{"compound": "amorphous SiO2 with 4.1 OH per nm²", "system": "reaction Mo(CO)6 → Mo(CO)5* + CO at a full inhibitor layer of 1,3-dimethylimidazol-2-ylidene (bound by IMe + H* → C5H9N2*; 0.7 per nm²), 1.45 nm² cell, gas at 10 Pa", "method": "transition-state theory on optB88-vdW//r2SCAN+rVV10", "remark": "not checked against measurements; one patch of a glass that a learned potential made; the slab has a lower form; with estimated vibrations", "Arrhenius activation energy for product desorption into the gas phase at 250 °C [eV]": 0.19, "log10 of the desorption rate constant of the gaseous product in s⁻¹ at 250 °C": 11.7}